DFT results

Formula  Symmetry  System  Functional  Result
indium silver gold arsenide In4Ag3AuAs8  P-1  -  PBEsol  E_form -0.01 eV/atom
Ti-Ni-Al compound Ti2NiAl  I4/mmm  (100) surface, 6.2 Å film  optPBE-vdW  average DOS within approximately ±0.2 eV of the Fermi level 1.277 states/eV per atom